monoclinic ZnN6 (space group C2, monoclinic), phosphorus-on-zinc substitution, doped with 12.5% phosphorus
functional: mBEEF
net spin magnetisation per cell: 1 μ_B
largest local magnetic moment (spin contribution): 0.333 μ_B

tetragonal Ni5SiSe2 (space group I4/mmm, tetragonal), 2D sheet, N = 2 layers
functional: r2SCAN+D3(BJ)
avg. NN distance r_NN: 2.345 Å
distance between the outermost atomic planes: 15.20 Å
avg. interlayer spacing: 8.845 Å

orthorhombic SnCa2O4 (space group Pbam, orthorhombic), silver-on-calcium substitution, 1 of 8 replaced
functional: DFT-HSE06
remark: doubtful: it includes the strain energy of another functional's geometry
ΔE_sub: 6.90 eV

BiGaTeO6 (space group P312), Ge substituting for Ga, 1 in 6
functional: DFT-PBEsol
ΔE_sub: 1.66 eV

Ga5AlPSb5 (space group P1), Sn substituting for Sb (site 5 of 5), 1 in 10
functional: PET-OMat-S (machine-learned potential)
ΔE_sub: 0.77 eV

Zn2LaMg2, thin (100)-oriented layer, thickness ≈ 9 Å, indices referred to the ordered cell, Ce substituted for the outermost La
functional: HISS
N(E) within ~0.2 eV of E_F: 0.561 states/eV per atom
spin polarization P close to the Fermi level: 6.76 %
largest local magnetic moment (spin contribution): 1.081 μ_B

tetragonal Mo4BSi(101) (space group P4/mcc, tetragonal), 5.5 Å thick layer
functional: PET-OMAD-S (machine-learned potential)
γ_surf: 2.87 J m⁻²

Fe4Pt2Pd2Ni, (100) film, about 11 Å thick (on the ordered crystal's own axes), with Co for the outermost Pd
functional: DFT-HSE06
calculated electronic band gap: 0.00 eV